According to GGA-PBEsol, a (010)-oriented surface of magnesium cadmium mercury telluride (MgCdHg3Te5) [Imm2] (4.6 Å thick film) has an E_vac − E_VBM of 5.24 eV.
According to r²SCAN, a (11-20)-oriented surface of rubidium zinc phosphide (RbZnP) [P63/mmc] (8.1 Å thick film) has an E_vac − E_VBM of 3.58 eV.
According to r2SCAN+D4, an In2SeS(110) slab [Pmn21] (3.8 Å thick film) has an E_vac − E_VBM of 5.75 eV.
At the LDA level, a two-dimensional crystal of Hf2TiS5Se shows an E_vac − E_VBM of 6.20 eV.
At the r2SCAN+D3(BJ) level, a (100)-oriented surface of indium aluminum nitride (In2Al3N5) [C2] (10.9 Å thick film) shows an E_vac − E_VBM of 4.09 eV.
At the r2SCAN+SOC level, a two-dimensional crystal of tin oxide (SnO) [Pca21] (thickness of 2 layers) shows an E_vac − E_VBM of 5.34 eV. Measurements on SnO (P4/nmm) find an ionisation energy of 4.65 eV (film, p-type, measured in air, photoelectron spectroscopy in air).
At the GGA-PBEsol level, the (100) surface of CdZn4S5 [Imm2] (3.8 Å film) shows an E_vac − E_VBM of 6.07 eV.
At the LDA level, a two-dimensional crystal of Mo2SSe2Te (remark: doubtful) shows an E_vac − E_VBM of 5.21 eV.
At the MGGAC level, a MgCdSSe(100) slab [Pmn21] (6.2 Å thick film) shows an E_vac − E_VBM of 6.51 eV.
According to HSE12s, the (001) surface of K2Ag2GeS4 [Fddd] (15.5 Å film) has an E_vac − E_VBM of 5.62 eV.
According to HSE12, the (11-20) surface of RuO3 [P6322] (7.1 Å film) has an E_vac − E_VBM of 7.38 eV.
According to GGA-PBEsol, the (100) surface of ScInZnSe3 [P21/m] (14.6 Å film) has an E_vac − E_VBM of 4.88 eV.
At the r2SCAN+D3(BJ) level, a (100)-oriented surface of cesium thallium vanadium selenide (Cs2TlVSe4) [I-42m] (4.2 Å thick film) shows an E_vac − E_VBM of 5.25 eV.
According to r2SCAN+D3(BJ), a sheet of HfZrSSe3 [Cm] (2 layers) (remark: doubtful) has an E_vac − E_VBM of 6.04 eV.
At the HISS+SOC level, a Pb4SnS4Se(010) slab [Imm2] (8.9 Å thick film) shows an E_vac − E_VBM of 4.76 eV.
At the WC level, a (11-20)-oriented surface of rubidium lanthanum sulfide (RbLaS2) [R-3m] (6.4 Å thick film) shows an E_vac − E_VBM of 3.63 eV.
According to GGA-PBEsol, a (010) film of Cr2O3 (about 8 Å thick, with Al for the outermost Cr) has an E_vac − E_VBM of 4.34 eV.
At the MGGAC level, a two-dimensional crystal of ScBi2SbTe6 [Pm] (1-layer) (remark: doubtful) shows an E_vac − E_VBM of 5.73 eV.
At the r²SCAN level, the (100) surface of Hg2ZnSTe2 [I-4m2] (4.3 Å film) shows an E_vac − E_VBM of 5.29 eV.
At the HSE level, the (001) surface of Pb3SeTe2 [Immm] (13.4 Å film) shows an E_vac − E_VBM of 4.94 eV.
According to r²SCAN, the (010) surface of In5AsSb4 [Imm2] (11.4 Å film) has an E_vac − E_VBM of 4.79 eV.
According to HSE, the (11-20) surface of OsTlO3 [R-3] (8.2 Å film) has an E_vac − E_VBM of 4.68 eV.
At the HSE level, the (001) surface of FeTi2O5 [Cmcm] (20.0 Å film) shows an E_vac − E_VBM of 4.95 eV.
At the HISS level, a two-dimensional crystal of magnesium manganese chloride (Mg2MnCl6) [C2/m] (thickness of 2 layers) shows an E_vac − E_VBM of 8.51 eV.
At the HSE level, the Se_S defect in a sheet of zirconium sulfide (ZrS2) (dopant: Se, 5.56%) shows an E_vac − E_VBM of 7.04 eV.
According to r²SCAN, the v_S⁰ defect (site 4 of 4) in a sheet of hafnium platinum sulfide (Hf3PtS8) (36-atom simulation cell) (remark: doubtful) has an E_vac − E_VBM of 6.46 eV.
According to MS1, the (010) surface of KCN6O2 [P-1] (12.1 Å film) has an E_vac − E_VBM of 6.75 eV.
At the r²SCAN level, a Cs2RuO2Cl4(100) slab [I4/mmm] (14.5 Å thick film) shows an E_vac − E_VBM of 6.62 eV.
At the SOGGA level, a CuSbS(010) slab [Pnma] (5.9 Å thick film) shows an E_vac − E_VBM of 4.84 eV.
At the HSEsol level, a CdIn4Sb4S(11-20) slab [R3m] (6.8 Å thick film) shows an E_vac − E_VBM of 5.13 eV.
At the r²SCAN level, a (100) film of CsBi2F7 (about 7 Å thick (on the ordered crystal's own axes), with H for the outermost F) shows an E_vac − E_VBM of 6.84 eV.
At the GGA-PBEsol level, a Li6AsSb(11-20) slab [P-6m2] (6.7 Å thick film) shows an E_vac − E_VBM of 4.20 eV.